At the LAK level, Sc<sub>2</sub>NiAl intermetallic [P4/mmm] shows a density of states within about 0.2 eV of the Fermi level of 0.534 states/eV per atom and a mean Fermi velocity of 3.729 10⁵ m/s.
At the SCAN level, CdLaYAl intermetallic [F-43m] (using the MgLaYAl cell parameters) shows a density of states within about 0.2 eV of the Fermi level of 0.740 states/eV per atom and a mean Fermi velocity of 3.473 10⁵ m/s.
According to LDA, zirconium vanadium sulfide (ZrVS<sub>4</sub>) [Cm] has a density of states within about 0.2 eV of the Fermi level of 0.604 states/eV per atom, a spin polarisation near the Fermi level of 19.84 % and a largest spin moment on one atom of 0.771 μB.
According to PBEsol, NbAlCo<sub>4</sub> intermetallic [F-43m] has a density of states within about 0.2 eV of the Fermi level of 1.230 states/eV per atom, a spin polarisation near the Fermi level of -2.41 %, a shear modulus (Hill average) of 101.0 GPa, a Young's modulus (Hill average) of 265.4 GPa, an elastic constant C11 of 346.0 GPa and an elastic constant C12 of 184.8 GPa.
At the TM level, MgAlIn<sub>2</sub> intermetallic [I-4m2] ((001) plane strained biaxially by -3%) shows a density of states within about 0.2 eV of the Fermi level of 0.393 states/eV per atom, a mean Fermi velocity of 13.10 10⁵ m/s and a mean in-plane stress, positive in tension of -1.471 GPa.
According to PBEsol, MoCu<sub>4</sub> intermetallic [I4/m] (using the MoNi<sub>4</sub> cell parameters) has a density of states within about 0.2 eV of the Fermi level of 0.944 states/eV per atom, a Drude plasma energy (mean over directions) of 3.457 eV, a Drude plasma energy (in the basal plane) of 3.330 eV, a Drude plasma energy (along c) of 3.698 eV, a resistivity times mean free path, ρλ (mean over directions) of 10.98 10⁻¹⁶ Ω m² and a resistivity times mean free path, ρλ (in the basal plane) of 11.45 10⁻¹⁶ Ω m².
At the PBEsol level, TiW<sub>2</sub>Ru intermetallic [Immm] shows a density of states within about 0.2 eV of the Fermi level of 0.608 states/eV per atom, a mean Fermi velocity of 5.318 10⁵ m/s, a shear modulus (Hill average) of 126.9 GPa, a Young's modulus (Hill average) of 329.3 GPa, a Drude plasma energy (mean over directions) of 5.912 eV and a resistivity times mean free path, ρλ (mean over directions) of 8.816 10⁻¹⁶ Ω m².
According to PBEsol, IrCo2GeSi2 [P4mm] has a density of states within about 0.2 eV of the Fermi level of 0.676 states/eV per atom.
According to SCAN+rVV10, Ta<sub>2</sub>Pt<sub>3</sub> intermetallic [I4/mmm] has a density of states within about 0.2 eV of the Fermi level of 0.702 states/eV per atom.
At the r2SCAN level, TaNb<sub>2</sub>Au<sub>6</sub> intermetallic [R-3m] (pressurized to 6 GPa) shows a density of states within about 0.2 eV of the Fermi level of 0.266 states/eV per atom.
At the HSE06 level, TaHfWMo intermetallic [F-43m] (using the TaNbWMo cell parameters) shows a density of states within about 0.2 eV of the Fermi level of 0.894 states/eV per atom and a mean Fermi velocity of 6.920 10⁵ m/s.
At the r²SCAN+SOC level, palladium fluoride (PdF<sub>3</sub>) [R-3c] (applied [1-100]–[11-20] shear of +3.6%) shows a density of states within about 0.2 eV of the Fermi level of 0.553 states/eV per atom.
According to AM05, manganese gallium germanide (MnGaGe) [P4/nmm] (uniaxial strain ∥ [100]: -0.8%) has a density of states within about 0.2 eV of the Fermi level of 0.710 states/eV per atom, a spin polarisation near the Fermi level of -56.62 %, a largest spin moment on one atom of 1.718 μB, an energy relative to the unstrained cell of 0.292 meV/atom and a uniaxial stress, positive in tension of -0.873 GPa. When unstrained MnGaGe (Cu2Sb type, P4/nmm) is measured, the ordered moment is 1.66 μB (for Mn, M(I) site).
At the r²SCAN+D3(BJ)+SOC level, MgYSn<sub>2</sub> intermetallic [I4/mmm] shows a density of states within about 0.2 eV of the Fermi level of 0.417 states/eV per atom and a mean Fermi velocity of 6.748 10⁵ m/s.
At the r²SCAN+SOC level, Cu<sub>2</sub>ZnSnSe<sub>3</sub>Te [Cm] ((001) plane strained biaxially by +2.4%) shows a density of states within about 0.2 eV of the Fermi level of 0.046 states/eV per atom.
According to r2SCAN, scandium titanium phosphide (ScTiP<sub>2</sub>) [I4<sub>1</sub>/amd] (using the ScHfP<sub>2</sub> cell parameters) has a density of states within about 0.2 eV of the Fermi level of 0.493 states/eV per atom.
At the r2SCAN level, BaZn intermetallic [P4/mmm] (using the BaMg cell parameters) shows a density of states within about 0.2 eV of the Fermi level of 0.858 states/eV per atom, a mean Fermi velocity of 5.453 10⁵ m/s, a Drude plasma energy (mean over directions) of 4.250 eV, a Drude plasma energy (in the basal plane) of 4.254 eV, a Drude plasma energy (along c) of 4.241 eV and a resistivity times mean free path, ρλ (mean over directions) of 17.01 10⁻¹⁶ Ω m².
According to optB88-vdW, MgLa2 [C2/c] has a density of states within about 0.2 eV of the Fermi level of 1.085 states/eV per atom.
According to PBEsol, titanium niobium germanide (TiNbGe) [Pmmn] has a density of states within about 0.2 eV of the Fermi level of 0.667 states/eV per atom, a shear modulus (Hill average) of 55.07 GPa, a Young's modulus (Hill average) of 147.6 GPa, a Drude plasma energy (mean over directions) of 3.933 eV, a resistivity times mean free path, ρλ (mean over directions) of 14.22 10⁻¹⁶ Ω m² and a Poisson's ratio (Hill average) of 0.340.
At the r2SCAN level, CoPdNi<sub>4</sub> intermetallic [P3m1] (uniaxial strain ∥ [11-20]: -1.2%) shows a density of states within about 0.2 eV of the Fermi level of 1.123 states/eV per atom, a spin polarisation near the Fermi level of -72.75 %, a largest spin moment on one atom of 2.011 μB, an energy relative to the unstrained cell of 1.413 meV/atom and a uniaxial stress, positive in tension of -3.334 GPa.
At the LDA level, Nb3Hg [Pm-3n] shows a density of states within about 0.2 eV of the Fermi level of 1.564 states/eV per atom.
According to r²SCAN-L, Ga4N2PAs [P3m1] has a density of states within about 0.2 eV of the Fermi level of 0.068 states/eV per atom.
According to OFR2, CaMgLaAg intermetallic [F-43m] has a density of states within about 0.2 eV of the Fermi level of 0.801 states/eV per atom and a mean Fermi velocity of 3.515 10⁵ m/s.
According to r2SCAN, sodium zirconium bismuth telluride (NaZr<sub>2</sub>BiTe<sub>2</sub>) [R-3m] (pressurized to 4.5 GPa) has a density of states within about 0.2 eV of the Fermi level of 0.376 states/eV per atom.
According to BEEF-vdW, hcp Pb [P6<sub>3</sub>/mmc] (relaxed from hcp) has a density of states within about 0.2 eV of the Fermi level of 0.610 states/eV per atom and a mean Fermi velocity of 10.58 10⁵ m/s.
According to TM, Mn<sub>3</sub>Mo intermetallic [Immm] ((001) plane strained biaxially by -0.8%) has a density of states within about 0.2 eV of the Fermi level of 1.072 states/eV per atom, a mean Fermi velocity of 2.797 10⁵ m/s, a spin polarisation near the Fermi level of 43.38 % and a largest spin moment on one atom of 1.758 μB.
According to r2SCAN, titanium aluminum nitride (Ti<sub>2</sub>AlN) [P6<sub>3</sub>/mmc] has a density of states within about 0.2 eV of the Fermi level of 0.445 states/eV per atom.
According to HSEsol, In<sub>2</sub>GaTe<sub>2</sub>Se [P-3m1] ((11-20) plane strained biaxially by +1.5%) (remark: doubtful) has a density of states within about 0.2 eV of the Fermi level of 0.412 states/eV per atom.
At the r2SCAN level, Zr<sub>2</sub>VSi<sub>2</sub>Ge [Cmmm] shows a density of states within about 0.2 eV of the Fermi level of 0.635 states/eV per atom, a spin polarisation near the Fermi level of 24.40 % and a largest spin moment on one atom of 0.890 μB.
According to r2SCAN, zirconium nitride (Zr<sub>2</sub>N) [P4<sub>2</sub>/mnm] has a density of states within about 0.2 eV of the Fermi level of 0.435 states/eV per atom.
At the SOGGA level, Ni<sub>3</sub>Zn<sub>2</sub>Al intermetallic [Cmmm] shows a density of states within about 0.2 eV of the Fermi level of 0.439 states/eV per atom.
According to PBEsol, MoFeCoPb intermetallic [F-43m] has a density of states within about 0.2 eV of the Fermi level of 0.881 states/eV per atom, a mean Fermi velocity of 2.013 10⁵ m/s, a spin polarisation near the Fermi level of 67.66 %, a shear modulus (Hill average) of 47.76 GPa, a Young's modulus (Hill average) of 132.7 GPa and an elastic constant C11 of 234.3 GPa.